| Compound | Space group | Functional | Result |
|---|---|---|---|
| Cs2O | R-3m | r²SCAN | effective mass of electrons 0.46 m₀ |
| Cs3Rh6Pb2Bi4 | I4/mmm | r²SCAN | majority-minus-minority spin polarisation of the current 0.0 %; lowest Drude plasma frequency in any crystal direction 0.99 eV; maximum plasma frequency over all directions 3.32 eV; resistivity–MFP product 36.0 10⁻¹⁶ Ω m²; product of bulk resistivity and mean free path along the most favourable axis 25.2 10⁻¹⁶ Ω m²; highest ρλ among the transport axes 241.5 10⁻¹⁶ Ω m² |